{"formula": "β-manganous sulfide", "measured": "formation enthalpy = -1.03 eV/atom (β, sphalerite, 298 K)", "xc": "RPBE", "formation energy from the elements [eV per atom]": -0.71}
{"formula": "chalcopyrite silver aluminum ditelluride", "xc": "r²SCAN", "formation energy from the elements [eV per atom]": -0.43}